Computed values

[PBEsol on HSE06 geometries] wurtzite AlN (space group P63mc), Be on Al's site next to Zn on Al's site, charge +1, spin 3/2, about Cs symmetry, nucleus: Be with 3 N at 1.69 to 1.77 Å, part of the defect, 2.56 Å from the atom with the most spin (remark: a lower, rearranged state exists; a state with opposed spins is lower; the ground state is unsure; not a gapped ground state in this method): ⁹Be isotropic hyperfine interaction constant a = 0.30 MHz, axial component b of the beryllium-9 hyperfine tensor (A∥ = A_iso + 2b) = 0.28 MHz, e²qQ/h (⁹Be) = 1.88 MHz, ∫(ρ↑ − ρ↓) dV over the atom's Voronoi cell = 0.019 electrons
[ωB97M-V//ωB97X-D3(BJ)] intermediate complex in the ligand exchange Pt(CH₂CHCH₂)₂ + AlH₃ → PtH(CH₂CHCH₂) + AlH₂(CH₂CHCH₂) in the gas phase, total spin 0, having both the existing and the new bonds (remark: not checked against measurements): relative enthalpy at 298 K (vs. separated reactants) = -128.4 kJ mol⁻¹
[r²SCAN] 3C-SiC (F-43m) with Mn on 3.12% of the C sites (1.5×10²¹ cm⁻³), periodic array of neutral dopants, at the undoped r2SCAN lattice, site symmetry m, no spin-orbit coupling (remark: not checked against measurements; another form is close in energy, and other methods may prefer it; the valence band edge is ill-defined): calculated mean energy of the lowest minority-spin impurity band in the gap above the valence band edge = 0.23 eV, calculated bottom of the lowest in-gap impurity band (minority spin) above the VBM = 0.03 eV, calculated upper edge of the lowest impurity band for minority spin in the forbidden gap relative to the valence-band top = 0.41 eV, filling of the lowest minority-spin impurity-derived band between the VBM and CBM = 100 %, Mn character of the lowest minority spin in-gap impurity band = 51 %, lowest minority-spin in-gap IB weight on Mn's neighbors = 15 %
[rev-vdW-DF2] clean GaN(101̄0) surface, ordered monolayer of the carboxylic acid C13H26O2 (R-COOH → RCOO* + H*, R = dodecyl, H* on a surface anion), areal density 3.04 nm⁻², 1-molecule supercell: gauche defect count of the molecular tails = 0 per cell, ⟨N_bonds⟩ (molecule–surface) = 2 per molecule, average O–Ga bond length (molecule–surface) = 1.98 angstrom
[PBEsol on HSE06 geometries] cubic Y2O3 (space group Ia-3), Hf on Y's site next to interstitial H, charge -1, spin 1/2, on the Y site with 6 O at a mean 2.28 Å, about C1 symmetry, nucleus: O with 4 Y at 2.22 to 2.29 Å, 4.46 Å from the atom with the most spin: isotropic ¹⁷O hyperfine constant A_iso = -12.3 MHz, anisotropic part b of the ¹⁷O hyperfine interaction (A∥ = a_iso + 2b) = -2.87 MHz, ¹⁷O quadrupolar coupling constant C_Q = -0.90 MHz, ∫(ρ↑ − ρ↓) dV over the atom's Voronoi cell = 0.058 electrons
[PBEsol with a finer k-mesh on r2SCAN+rVV10 geometries] shorted metal-ferroelectric-metal structure of Pca2_1 HfO₂(001) with W(110) as top and bottom electrodes, 8 cation planes thick, bcc W strained to fit the film, abrupt single-domain model, polarization counted from cubic fluorite, with 1/2 H added for each outermost cation at its top interface, polarized away from the top interface (remark: not checked against measurements; includes any change in the interface's reconstruction): H incorporation energy at the interface vs. the stoichiometric interface and H₂ at 0 K (uncorrected) = -0.52 eV per H added
[DD-r2SCAN] ordered Hf₀.₅Zr₀.₅O₂ (space group Pc, #7), sulfur substituting for oxygen (S_O), O site, 2 Hf + 1 Zr neighbours at a mean 2.11 Å, net moment 0 μB at charge +4 and 1 μB at charge +3, metastable form at charge +4 (remark: it has rearranged away from the named sites; one charge is never the lowest (negative U); the host also self-traps holes; such values missed their lab check): vertical optical ionization energy, hole to the valence band, initial charge state +4 = 4.02 eV
[r2SCAN on HSE06 geometries] polar orthorhombic hafnium dioxide (space group Pca2₁, #29), silicon–yttrium defect pair (Si_Hf–Y_Hf), charge 0, spin 1/2, about C1 symmetry, nucleus: Hf with 7 O at 2.03 to 2.37 Å, 2.05 Å from the atom with the most spin (remark: a lower, rearranged state exists; the electron may be partly the host's own): ∫(ρ↑ − ρ↓) dV over the atom's Voronoi cell = -0.007 electrons